Computed values

According to PBEsol, ordered Ta0.5Nb1.5Se3 in Pm, No. 6 has a shortest Nb nearest-neighbour distance of 2.508 Å and a d_max from Nb to its first coordination shell of 2.955 Å.

According to PBE+D3(BJ), NbPt3S6Se2 in P2/m, No. 10 has a shortest Nb nearest-neighbour distance of 2.452 Å and a d_max from Nb to its first coordination shell of 2.486 Å.